First-principles data

r2SCAN run on Ti₉C₇Bi₂ (space group P-3m1, no. 164) finished: bulk elastic modulus = 166 GPa
r2SCAN run on Ta₂O₅ (space group C2/m, no. 12) finished: bulk elastic modulus = 215 GPa
r2SCAN+rVV10 run on Hg₂Cd₃Se₃S₂ (space group C222, no. 21) finished: bulk elastic modulus = 57 GPa
r2SCAN run on SrRh₂O₄ (space group Pnma, no. 62) finished: bulk elastic modulus = 191 GPa
r2SCAN run on MgTi₃N₄ (space group Cmmm, no. 65) finished: bulk elastic modulus = 261 GPa
PBEsol run on SrSO₄ (space group Ia-3d, no. 230) finished: bulk elastic modulus = 51 GPa; vs measured: SrSO4 (celestite, Pnma): bulk modulus 81.9 GPa (isotropic polycrystal average)
r2SCAN run on LaIn₃ (space group Pm-3m, no. 221) finished: bulk elastic modulus = 55 GPa
r2SCAN+rVV10 run on Cd₂In₂Se₅ (space group R3m, no. 160) finished: bulk elastic modulus = 44 GPa
r2SCAN run on NiHf₁₁O₂₄ (space group P1, no. 1) finished: bulk elastic modulus = 223 GPa
r2SCAN run on Sn₉Sb₆OSe₂ (space group Cm, no. 8) finished: bulk elastic modulus = 32 GPa
r2SCAN run on Mo₈Si₁₅P (space group P4mm, no. 99) finished: bulk elastic modulus = 217 GPa
r2SCAN+rVV10 run on Hf₇Pt₈Sn₄Sb₄ (space group I-4m2, no. 119) finished: bulk elastic modulus = 144 GPa